DFT results

With ωB97X-D3(BJ), we obtain for the gas-phase protolysis MgCp2 + HI → MgCpI + CpH a d(Mg-C) for the reacting bond of reactant 1 of 2.32 Å, a MBO of the reacting Mg–C bond in reactant 1 of 1.33, a Hirshfeld atomic charge on magnesium in reactant 1 of 0.49 e, a H–I bond length (reacting bond, second reactant) of 1.61 Å and a Mayer bond order (MBO) of the reactive H–I bond in the second reactant of 0.99.